According to PBEsol on HSE06 geometries, Cu on Zn's site next to Sn on Zn's site in wurtzite ZnO (P63mc) (charge +2, spin 1/2, about C1 symmetry, nucleus: Cu with 4 O at 1.89 to 2.30 Å, part of the defect and with the most spin) (remark: not checked against measurements) has a quadrupole coupling eQVzz/h of ⁶³Cu of 55.0 MHz.